Computed values

At the r2SCAN50 level, CsAu3Se2 (P-3m1, trigonal) (in the unit cell of CsAu3Te2) shows a calculated minimum direct band gap of 6.013 eV.
According to DFT (PBEsol), MgPt2In (Cmcm) has a Debye temperature ΘD from the average sound velocity of 258.6 K.
According to HSE06 hybrid DFT, Sr2Ca (I4/mmm) has a mean Fermi velocity ⟨vF⟩ of 3.839 10⁵ m/s.
According to WC, L12 TiIr3 (biaxially strained by +2% in the (111) plane, cell otherwise fixed) has a density of states within about 0.2 eV of the Fermi energy of 0.739 states/eV per atom and a mean Fermi velocity ⟨vF⟩ of 4.539 10⁵ m/s.